DFT results

When the neutral Ga self-interstitial (Gaᵢ) in monoclinic indium gallium aluminum arsenide In₃Ga₂AlAs₆ (Pm, #6) (vs. pure elements, 24 atoms/cell) is calculated with DFT-PBEsol (remark: doubtful), the formation energy is 1.91 eV.

When the (100) surface of LaRhNiP2 (P4/nmm) (10.2 Å film) is calculated with r2SCAN+rVV10, the work function is 3.93 eV.

When a (100)-oriented surface of tetragonal lithium strontium ruthenium oxide LiSr₂RuO₆ (I4/m, #87) (8.2 Å thin film) is calculated with DFT-r2SCAN, the density of states within about 0.2 eV of the Fermi level is 0.293 states/eV per atom, the spin polarisation near the Fermi level is 99.98 % and the largest spin moment on one atom is 1.255 μB.

When Ru incorporated on the Sn sublattice (Ru_Sn) in L12 Pd₃Sn (on 1 of 8 sublattice sites) is calculated with DFT (LDA) (remark: doubtful: the moment doesn't fit the electron count, so bands are partly filled on this k-mesh), the calculated gap between filled and empty levels is 0.000 eV.

We ran DFT-PBEsol on a (010)-oriented surface of monoclinic In₃GaPSb₃ (Cm, #8) (11.1 Å thin film) and found that its surface energy is 0.48 J/m2.

When a (110)-oriented surface of cubic cesium bismuth fluoride Cs₂BiF₆ (Fm-3m, #225) (9.9 Å thin film) is calculated with DFT-PBEsol, the work function is 5.98 eV.

We ran DFT-r2SCAN on Zn incorporated on the Au sublattice (Zn_Au) (site 2 of 5) in hexagonal Pt-Au compound PtAu₁₅ (P-6m2, #187) (Zn doping level: 6.67%) and found that its density of states within about 0.4 eV of the Fermi level is 0.292 states/eV per atom.

We ran DFT-r2SCAN on a neutral vacant Au site (Va_Au) (site 2 of 3) in orthorhombic Pd-Au-In compound PdAu₅In₂ (Pbam, #55) (32 atoms/cell) and found that its mean outward shift of the defect site's first shell of neighbours is -0.067 Å and its largest shift of a host atom is 0.155 Å.

When orthorhombic Sr₄Pd₂LiCuAs₄ (Imm2, #44) is calculated with DFT-r2SCAN, the density is 5.517 g/cm³, the mean distance to the nearest neighbour is 2.740 Å, the lattice constant a is 4.294 Å, the lattice constant b is 17.48 Å, the lattice constant c is 7.487 Å and the mean distance from Cu to its 3 nearest neighbours is 2.461 Å.

We ran DFT-PBEsol on In substituting for Ge in Ba2MgGe2O7 (P-421m) (1 in 4) and found that its calculated widest gap near the Fermi level is 3.130 eV and its calculated gap between filled and empty levels is 0.024 eV.

We ran DFT-PBEsol on orthorhombic ordered MgS₀.₅Se₀.₅ (Pmmn, #59) and found that its volume is 18.8 Å³/atom.

We ran DFT-PBEsol on a (10-10)-oriented surface of hexagonal tantalum chromium aluminum carbide TaCrAlC (P6₃mc, #186) (7.7 Å thin film) and found that its surface energy is 3.12 J/m2.

We ran DFT (LDA) on tetragonal Be₂SnSiSb₄ (I-4, #82) (remark: doubtful: the gap is so narrow that the bands may be crossed or inverted) and found that its calculated band gap is 0.03 eV.

We ran PET-MAD-S 1.6 (machine-learned potential) on Li3AgHg2Si2Se8 (P1) and found that its volume is 24.7 Å³/atom.

We ran DFT-r2SCAN on the (110) surface of MnCoO4 (Imma) (6.0 Å film) and found that its ionization energy is 6.72 eV.

We ran DFT (LDA) on a neutral vacant Rb site (Va_Rb) (12-fold site) in cubic rubidium cobalt hydride Rb₃CoH₆ (Fm-3m, #225) (40 atoms/cell) and found that its net spin moment of the cell is 1 μB and its largest spin moment on one atom is 0.276 μB.